{"formula": "Mg2IrCu3", "sg": "R-3m", "case": "(01-12) surface", "xc": "r²SCAN", "work function φ [eV]": 4.07}
{"formula": "PtZr₂Si₂", "sg": "Immm, no. 71", "case": "(121)-oriented surface", "xc": "r²SCAN", "work function φ [eV]": 4.18}
{"formula": "Cu₃Pd₄La₂", "sg": "Cmce, no. 64", "case": "(100)-oriented surface", "xc": "r²SCAN", "work function φ [eV]": 3.47}
{"formula": "RhCoAs", "sg": "Pnma, no. 62", "case": "(101)-oriented surface", "xc": "r²SCAN", "work function φ [eV]": 4.85}